Computed values

Formula  Space group  System  Method  Remark  Result
baddeleyite-type HfO₂  -  tin dopant on a hafnium site paired with an yttrium dopant on a hafnium site, charge 0, spin 1/2, about C1 symmetry, nucleus: O with 3 Hf at 2.05 to 2.13 Å, 2.74 Å from the atom with the most spin  HSE06  the sign means little, as η is near 1  ¹⁷O C_Q -0.64 MHz; nuclear quadrupole coupling asymmetry η 0.98
zircon-type HfSiO₄  -  titanium dopant on a hafnium site, charge +1, spin 1/2, about C1 symmetry, nucleus: O with 1 Si at 1.65 Å and 2 Hf at 2.17 to 2.26 Å, 2.41 Å from the atom with the most spin  r²SCAN on HSE06 geometries  -  ¹⁷O C_Q 2.96 MHz; N↑ − N↓ in the atom's Voronoi cell 0.230 electrons
ordered Hf₀.₅Zr₀.₅O₂  Pc  tungsten dopant on a hafnium site, polar orthorhombic phase, Hf and Zr in alternate (001) planes, charge -1, spin 3/2, about C1 symmetry, nucleus: O with 2 Zr at 2.01 to 2.14 Å and 1 W at 2.06 Å, 2.06 Å from the atom with the most spin  r²SCAN on HSE06 geometries  the sign means little, as η is near 1  ¹⁷O C_Q -2.23 MHz
MgO  -  rhodium dopant on a magnesium site, charge +2, spin 1/2, about D4h symmetry, nucleus: O with 1 Rh at 2.04 Å and 5 Mg at 2.13 to 2.22 Å, 2.04 Å from the atom with the most spin, mean of 2 alike  r²SCAN on HSE06 geometries  -  ¹⁷O C_Q -5.91 MHz; N↑ − N↓ in the atom's Voronoi cell -0.012 electrons
baddeleyite (ZrO₂)  -  carbon dopant on an oxygen site paired with a hafnium dopant on a zirconium site, charge -1, spin 1/2, on the O site with 4 Zr at a mean 2.21 Å, about C1 symmetry, nucleus: O with 4 Zr at 2.13 to 2.32 Å, 2.7 Å from the atom with the most spin  r²SCAN on HSE06 geometries  this charge is never the stable one  ¹⁷O C_Q -0.84 MHz; N↑ − N↓ in the atom's Voronoi cell 0.037 electrons
α-Al₂O₃  -  lanthanum dopant on an aluminum site paired with interstitial oxygen, charge -1, spin 1/2, about C1 symmetry, nucleus: O with 4 Al at 1.82 to 2.02 Å, 3.9 Å from the atom with the most spin  r²SCAN on HSE06 geometries  this charge is never the stable one  ¹⁷O C_Q 2.08 MHz; N↑ − N↓ in the atom's Voronoi cell 0.026 electrons
cubic Y₂O₃  Ia3̄  iron dopant on an yttrium site, charge +1, spin 2, on the Y site with 6 O at a mean 2.28 Å, about Ci symmetry, nucleus: O with 1 Fe at 2.24 Å and 3 Y at 2.24 to 2.29 Å, 2.24 Å from the atom with the most spin, mean of 2 alike  r²SCAN on HSE06 geometries  -  ¹⁷O C_Q -2.77 MHz; N↑ − N↓ in the atom's Voronoi cell 0.125 electrons
beta-Ga2O3  C2/m  Cl on O's site next to Mg on Ga's site, charge +1, spin 1/2, on the O site with 3 Ga at a mean 1.91 Å and the Ga site with 6 O at a mean 2.00 Å, about C1 symmetry, nucleus: O with 2 Ga at 1.82 Å and 1 Mg at 1.95 Å, 2.82 Å from the atom with the most spin  r²SCAN on HSE06 geometries  -  ¹⁷O C_Q 4.78 MHz; N↑ − N↓ in the atom's Voronoi cell 0.063 electrons
ZnO  -  silver dopant on a zinc site paired with a sulfur dopant on an oxygen site, charge 0, spin 1/2, about C3v symmetry, nucleus: O with 4 Zn at 1.96 to 1.98 Å, 5.41 Å from the atom with the most spin, mean of 3 alike  r²SCAN on HSE06 geometries  -  ¹⁷O C_Q -0.55 MHz; N↑ − N↓ in the atom's Voronoi cell 0.018 electrons